Compound, Symmetry, System, Functional, Result
NaCd2Zn2P3, R-3m, -, r2SCAN, "hole eff. mass (ab plane) 0.41 m₀; m*_h,∥c 35 m₀"
Ce₂Cs₂SeS₃, P3m1, -, r²SCAN+rVV10, V_zz(Se) 1.17 ×10²¹ V/m²; asymmetry parameter of the electric field gradient at Se 0.00
HfZr3Ir2, Pmc21, 193Ir Mössbauer spectrum, r2SCAN, ⟨δ⟩ relative to Ir metal 2.41 mm/s
Th2(BO4)(PO4), P21/c, -, r2SCAN, elastic constant C44 57.3 GPa; elastic constant C55 73.0 GPa; elastic constant C66 79.1 GPa; elastic constant C15 -30.3 GPa; elastic constant C25 -15.6 GPa; elastic constant C35 -20.8 GPa